When the (21-31) surface of Sc15VReRu8Pt7 (R3m) is calculated with DFT-PBEsol, the specific surface energy is 2.11 J/m2.
When a (31̄2̄1)-oriented Cs₆Pt₅ surface (R3̄, #148) is calculated with DFT (r2SCAN) (remark: perhaps lowered by a distortion), the specific surface energy is 0.33 J/m2.
We ran DFT (r2SCAN) on a (211)-oriented ZrGe₇O₁₆ surface (I4̄, #82) (remark: may be polar) and found that its specific surface energy is 1.21 J/m2.
When a (100)-oriented Nb₂MoO₈ surface (P1, #1) is calculated with DFT (r2SCAN), the specific surface energy is 0.72 J/m2.
We ran DFT (r2SCAN) on a (101̄1)-oriented Hg₇Si₁₂O₂₄ surface (P6/mmm, #191) (remark: perhaps lowered by a distortion) and found that its specific surface energy is 1.20 J/m2.
We ran DFT (r2SCAN) on the (110) surface of Sr23BeZr4O32 (Cm) and found that its specific surface energy is 0.67 J/m2.
When a (011̄8)-oriented Sc₄Ge₂AsSe surface (R3̄m, #166) is calculated with DFT (r2SCAN), the specific surface energy is 0.77 J/m2.
When a (11̄0)-oriented RhAs₁₁S₁₂Br₁₂ surface (P1, #1) is calculated with r2SCAN+rVV10, the specific surface energy is 0.27 J/m2.
We ran DFT (r2SCAN) on a (111)-oriented Ba₃SrSn₂RuO₁₀ surface (Cmc2₁, #36) (remark: perhaps lowered by a distortion) and found that its specific surface energy is 0.84 J/m2.
We ran r2SCAN+rVV10 on the (011) surface of Sc6Cu2O (P21/c) and found that its specific surface energy is 1.74 J/m2.
When the (061) surface of Hf2Cu2Ga3 (Cmcm) is calculated with DFT (r2SCAN), the specific surface energy is 1.74 J/m2.
When a (111)-oriented RbMgWN₃ surface (Cmcm, #63) is calculated with r2SCAN+rVV10, the specific surface energy is 1.05 J/m2.
When the (110) surface plane of lead-tin yellow type I (Pb₂SnO₄) (P4₂/mbc, #135) is calculated with DFT (r2SCAN), the specific surface energy is 0.35 J/m2.
When a (232)-oriented Cs₆TlPb₅Br₁₈ surface (P1̄, #2) is calculated with r2SCAN+rVV10, the specific surface energy is 0.24 J/m2.
When a (201̄)-oriented Nb₃₅ReN₁₈ surface (Cm, #8) is calculated with DFT (r2SCAN), the specific surface energy is 2.58 J/m2.
We ran DFT (r2SCAN) on the (010) surface of Be8Ge8BiP15 (P1) (remark: may be polar) and found that its specific surface energy is 1.04 J/m2.
When a (103̄)-oriented ZnTiN₂ surface (P2₁, #4) is calculated with r2SCAN+rVV10, the specific surface energy is 1.81 J/m2.
We ran DFT-PBEsol on a (001)-oriented Ti₅Nb₃SnO surface (C222₁, #20) and found that its specific surface energy is 2.03 J/m2.
We ran DFT (r2SCAN) on the (110) surface of Be2GeO4 (I-42d) and found that its specific surface energy is 1.14 J/m2.
We ran DFT (r2SCAN) on the (101) surface of Li6TlSn8Br24 (P-1) (remark: perhaps lowered by a distortion) and found that its specific surface energy is 0.09 J/m2.
We ran DFT (r2SCAN) on a (211)-oriented Heusler Pd₂MnSb surface (Fm3̄m, #225) and found that its specific surface energy is 1.02 J/m2.
We ran DFT (r2SCAN) on the (10-1) surface of Ta5N6 (C2/m) and found that its specific surface energy is 1.50 J/m2.
We ran r2SCAN+rVV10 on a (101̄0)-oriented Ti₃V₂As₃ surface (P6₃/mcm, #193) and found that its specific surface energy is 1.60 J/m2.
When a (203̄)-oriented Mg₆Sn₁₀IrSbO₃₀ surface (Cm, #8) is calculated with DFT (r2SCAN) (remark: may be polar), the specific surface energy is 1.20 J/m2.